Calculated properties

| formula | space group | system | method | result |
|---|---|---|---|---|
| In5GaNAs5 | Cm | uniaxial [001] strain of +1.5%, laterally clamped | LDA | E(ε) − E(0) 1.633 meV/atom; uniaxial stress (tension positive) 1.410 GPa |
| WMoP2I2 | Pmc21 | at 2 GPa | LDA | DOS near EF (about ±0.4 eV) 0.591 states/eV per atom |